Calculated properties

CaMnRuGe2 [I-4m2, tetragonal]
functional: HSE06 hybrid DFT
remark: doubtful: it includes the strain energy of another functional's geometry
energy of formation: -0.46 eV/atom

Mn6CN2 [P-31m], neutral N interstitial, 27-atom cell
functional: WC
density of states within about 0.4 eV of the Fermi level: 0.718 states/eV per atom
spin polarisation near the Fermi level: 1.85 %
net spin moment of the cell: 36.12 μB
largest spin moment on one atom: 2.202 μB

cubic double perovskite Ba2ScTaO6
functional: DFT-LDA
volume: 13.4 Å³/atom

Nb2PtNi [I4/mmm, tetragonal]
functional: r2SCAN meta-GGA
lattice constant a: 3.883 Å
lattice constant c: 8.049 Å

Rb2SrSn2Se4 [C2/m], (010) surface, 4.2 Å film
functional: r2SCAN meta-GGA
ionization energy: 4.58 eV

Ca3Al2Ge4 [C2/m, monoclinic]
functional: SOGGA
remark: doubtful: it includes the strain energy of another functional's geometry
energy of formation: -0.51 eV/atom

(010)-oriented Nb5Te surface [Cmmm, orthorhombic], slab thickness = 13.7 Å
functional: r2SCAN+SOC
work function: 4.86 eV

LaY4Al5 [P4/mmm], neutral Y-on-Al antisite (14-fold site), 40-atom cell, from the pure elements
functional: MACE-MPA-0 (machine-learned potential)
defect formation energy: 1.60 eV

hexagonal pentaniobium trisilicide, Ga-on-Si substitution, site fraction 1/12
functional: HSE06 hybrid DFT
remark: doubtful: the cells may differ in a second way, such as a distortion that only some of them made, so their differences needn't come from the stated change
density of states within about 0.4 eV of the Fermi level: 0.391 states/eV per atom

RuCuAl3 [I4mm, tetragonal]
functional: r2SCAN meta-GGA
calculated band gap: 0.00 eV

SnSi15 [P3m1, trigonal], neutral interstitial Si, periodic cell with 64 atoms
functional: TM
remark: doubtful: a label or description may not fit the structure that was computed
density of states within about 0.4 eV of the Fermi level: 0.104 states/eV per atom

(110)-oriented Fe2PtPd surface [P4/mmm, tetragonal], slab thickness = 7.6 Å
functional: GGA-PBEsol
net moment: 1.70 μB/atom

Sb4S3Te3 [P1, triclinic], Ge-on-Sb substitution (next to 2 S), site fraction 1/12
functional: HSE06 hybrid DFT
calculated widest gap near the Fermi level: 0.962 eV
calculated gap between filled and empty levels: 0.000 eV

Ir2Sn3 [C2/c, monoclinic]
functional: GGA-PBEsol
density of states within about 0.2 eV of the Fermi level: 0.363 states/eV per atom

CaMg4Au2 [P4_2/mnm, tetragonal]
functional: r2SCAN meta-GGA
lattice constant a: 8.293 Å
lattice constant c: 4.462 Å
density: 5.749 g/cm³
mean distance to the nearest neighbour: 2.823 Å
shortest distance between two atoms: 2.753 Å

Y4ScAlO9 [P21/c]
functional: r2SCAN meta-GGA
bulk modulus: 127 GPa

Pd2B [Pnnm, orthorhombic], Al-on-Pd substitution, site fraction 1/16
functional: MS0
remark: doubtful: it includes the strain energy of another functional's geometry
substitution energy: 0.64 eV

(100)-oriented Zr6PdIn surface [I4/mmm, tetragonal], slab thickness = 4.4 Å
functional: HSE06 hybrid DFT
remark: doubtful: it includes the strain energy of another functional's geometry
surface energy: 1.48 J/m2

Ruddlesden–Popper Ba3Sn2O7, In-on-Sn substitution, site fraction 1/4
functional: r2SCAN+rVV10
net spin moment of the cell: 1 μB
largest spin moment on one atom: 0.171 μB

InGa7Se4S4 [Pm], neutral Ga interstitial, 32-atom cell, from the pure elements
functional: optB88-vdW
remark: doubtful: it includes the strain energy of another functional's geometry
defect formation energy: 1.80 eV

Pd3Te4 [C2/m, monoclinic]
functional: optB88-vdW
calculated band gap: 0.00 eV
measured: Pd1.5Te2 (alloy): band gap 0 eV (a metal, no gap)

(100)-oriented Sc2FeAl4Ge2 surface [I4/mmm, tetragonal], slab thickness = 4.0 Å
functional: EV93
net moment: 0.27 μB/atom

Sc8InS4 [I4/m]
functional: HSE06 hybrid DFT
density of states within about 0.4 eV of the Fermi level: 0.423 states/eV per atom

Au4In2SnSb [I4/mmm], (100) surface, 14.0 Å film
functional: r2SCAN meta-GGA
remark: doubtful
surface energy: 0.53 J/m2